Calculated properties

Ru(acac)3 adsorbed on amorphous HfO2 with 6.7 OH per nm², coverage 0.42 × 10¹⁴ cm⁻², molecular state by r2SCAN+rVV10 (remark: partly dissociated, with a bond stretched by over 18%; one small patch, and a learned potential made the glass) -> shortest adsorbate–surface O–Hf distance 2.40 Å, shortest adsorbate–surface Ru–O distance 2.09 Å, shortest H···O hydrogen-bond distance (surface O-H donor) 1.64 Å, largest change in Ru-O bond length on adsorption 2.101 Å, largest change in C-O bond length on adsorption 0.063 Å, largest Δr(C–C) upon adsorption 0.046 Å